| crystal | system | method | remark | quadrupole coupling C_Q of ⁶⁷Zn [MHz] |
|---|---|---|---|---|
| non-crystalline InGaZnO₄ | Zn atom (bonded to 4 O at 1.94 to 1.99 Å), non-defective cell, melt-quench realization 5 | r²SCAN with semicore states | such values missed their lab check; a learned potential made the glass | 25.0 |
| a-InGaZnO (In:Ga:Zn = 1:1:4) | Zn atom (bonded to 4 O at 1.86 to 2.03 Å), non-defective cell, melt-quench realization 2 | LAK on r²SCAN geometries | such values missed their lab check; a learned potential made the glass | -22.6 |
| amorphous In-Zn oxide (In:Zn = 1:3) | Zn atom (bonded to 4 O at 1.94 to 2.08 Å) (the lower in coupling of 2 such), defect-free, quenched sample 4 | HSE06 on r²SCAN geometries | such values missed their lab check; a learned potential made the glass | 20.3 |
| a-InGaZnO (In:Ga:Zn = 5:1:3) | Zn atom (bonded to 4 O; 3.27 Å from the defect) at interstitial H (charge +1; as a hydroxyl; nearest metals Zn at 2.6 Å, In at 2.8 Å, Zn at 2.8 Å, In at 2.9 Å and Ga at 3.0 Å) | LAK on r²SCAN geometries | such values missed their lab check; a learned potential made the glass; includes a lasting rearrangement of the glass | 29.1 |